Simulation summary

According to HSE06@PBE, monoclinic GeSiO<sub>4</sub> (P2) has a theoretical E<sub>gap</sub> of 6.37 eV.
According to DFT-PBEsol, rutile NiF<sub>2</sub> (under biaxial strain of +1.6% in the (001) plane, other dimensions fixed) has a theoretical E<sub>gap</sub> of 1.06 eV. Experimentally, unstrained NiF2 (P42/mnm) has a band gap of 9.0 eV.
According to GW (G0W0 from PBE), 4H-SiC (P6<sub>3</sub>mc) (+2% uniaxial deformation along [11-20]) has a theoretical E<sub>gap</sub> of 2.84 eV. Experimentally, unstrained SiC (4H, P63mc) has a band gap of 3.26 eV (300 K).
According to DFT-PBEsol, a sheet of In4Te2SeS has a theoretical E<sub>gap</sub> of 0.97 eV.